Simulation summary

barium calcium cadmium arsenide (BaCaCdAs2) (Cmc21); r²SCAN+rVV10; mean electron mass 0.36 electron masses
Ta5Al intermetallic (Cmmm); DFT-r2SCAN; bulk modulus 189 GPa
cesium bismuth mercury bromide (CsBiHg2Br8) (P-1); r²SCAN+rVV10; energy of formation -0.87 eV per atom
potassium neodymium copper sulfide (KNd2CuS4) (Cmcm); DFT-r2SCAN; bulk modulus 52 GPa
strontium rhodium nitride (Sr2RhN) (P4/mmm); r²SCAN+rVV10 (remark: metallic, and in good metals electrons carry most of the heat); bulk over shear modulus 2.26; longitudinal sound speed 4.68 km/s; transverse sound speed 2.47 km/s; mean sound speed 2.76 km/s; Debye temperature 275 K; minimum lattice thermal conductivity 0.60 W/(m K)
TaNbO5 (Cc); r²SCAN shifted to the HSE06 gap; onset of direct absorption at 1 per μm 4.44 eV; theoretical onset above band gap 0.13 eV; onset of direct absorption at 10 per μm 4.82 eV; direct absorption at 589 nm 0.00 per μm; efficiency of an ideal solar cell 0.5 μm thick by direct absorption 0.0 %
La4Pd3Pt intermetallic (Pmm2); DFT-r2SCAN; bulk modulus 75 GPa
indium chromium oxide (In2Cr3O8) (C2/m); r²SCAN+U; field gradient Vzz (In) -5.38 ×10²¹ V/m²; field gradient's asymmetry (In) 0.33; quadrupole coupling size (In) 100 MHz; highest NQR line (In) 16.6 MHz